Ba3CrInO6 (R-3c, rhombohedral) was studied in r2SCAN meta-GGA, where its elongation of the equilibrium shape equals 1.12, its flatness of the equilibrium shape equals 1, its share of the equilibrium shape on its main form of face equals 43 %, its mean surface energy of the equilibrium shape equals 0.968 J/m², its formation energy of a 5 nm particle equals -2.486 eV per atom and its sphericity of the equilibrium shape equals 0.95.

Ag2Te2Se (R-3m) was studied in r²SCAN+rVV10, where its net magnetic moment equals 0.0 μB/atom.

CaO5Ti2 (Pmmn, orthorhombic) was studied in derived from a search for surface states (r²SCAN) (remark: may differ on a face or cut of like energy), where its share of the crystal's semilocal gap that the face keeps equals 89 %.

Within r2SCAN meta-GGA, Bi3NbO7 (C2221) is found to have a volume of 15 Å³/atom.

Within r2SCAN meta-GGA, ZrZnGa2 (P4/mmm) is found to have a bulk modulus of 112 GPa.

Within r²SCAN+rVV10, AgZnGaTe3 (Cm) is found to have an electrons' distance to the next band at their edge of 1.43 eV, a holes' least distance to the next band, among the states near their edge of 0.36 eV, a hole mass in the lightest direction of 0.18 mₑ, a hole mass in the heaviest direction of 33.34 mₑ, a distance from the holes' edge to the other spin's of 0.00 eV and a holes' distance to the next band at their edge of 1.34 eV.

TaVI6 (P-31m) was studied in r2SCAN meta-GGA (remark: the magnetic order is undecided), where its net magnetic moment equals 0.0 μB/atom.

Within the study of a defect (r²SCAN+rVV10, against HSE06's band edges), the hydrogen interstitial (H_i) in half-Heusler PtSnZr is found to have a defect's formation energy in mid-gap, under the growth that favours it of 1.56 eV.